We ran derived from AMSET without the carriers' screening of phonons (r2SCAN's bands fitted to HSE06's, with spin-orbit coupling), and from the phonons' Boltzmann equation (r2SCAN) on α′-digallium trisulfide (space group Cc, no. 9) and found that its peak figure of merit with electrons at 600 K for the lattice scaled from 300 K is 0.046.
When ZnInGaO4 (space group R3m) is calculated with derived from AMSET without the carriers' screening of phonons (r2SCAN's bands fitted to HSE06's, with spin-orbit coupling), and from the phonons' Boltzmann equation (r2SCAN), the peak figure of merit with electrons at 600 K for the lattice scaled from 300 K is 0.012.
When Cd5Te4S (space group R3m) is calculated with derived from AMSET without the carriers' screening of phonons (r2SCAN's bands fitted to HSE06's, with spin-orbit coupling), and from the phonons' Boltzmann equation (r2SCAN+rVV10), the peak figure of merit with electrons at 600 K for the lattice scaled from 300 K is 0.148.
We ran derived from AMSET without the carriers' screening of phonons (r2SCAN's bands fitted to HSE06's, with spin-orbit coupling), and from the phonons' Boltzmann equation (r2SCAN+rVV10) on Hg2CdZnS4 (space group I-42m, no. 121) and found that its peak figure of merit with electrons at 600 K for the lattice scaled from 300 K is 0.283.
We ran derived from AMSET without the carriers' screening of phonons (r2SCAN's bands fitted to HSE06's, with spin-orbit coupling), and from the phonons' Boltzmann equation (r2SCAN+rVV10) on AgIn2PSe2 (space group I-4m2, no. 119) and found that its peak figure of merit with electrons at 600 K for the lattice scaled from 300 K is 0.55.
We ran derived from AMSET without the carriers' screening of phonons (r2SCAN's bands fitted to HSE06's, with spin-orbit coupling), and from the phonons' Boltzmann equation (r2SCAN) on silver indium disulfide (space group P-4m2, no. 115) and found that its peak figure of merit with electrons at 600 K for the lattice scaled from 300 K is 0.357.
We ran derived from AMSET without the carriers' screening of phonons (r2SCAN's bands fitted to HSE06's, with spin-orbit coupling), and from the phonons' Boltzmann equation (r2SCAN+rVV10) on MgHg2Te3 (space group Cc) and found that its peak figure of merit with electrons at 600 K for the lattice scaled from 300 K is 0.761.
We ran derived from AMSET without the carriers' screening of phonons (r2SCAN's bands fitted to HSE06's, with spin-orbit coupling), and from the phonons' Boltzmann equation (r2SCAN+rVV10) on MgHgTe2 (space group I-42d, no. 122) (temperature: 300) and found that its peak figure of merit with electrons at 600 K for the lattice scaled from 300 K is 0.415.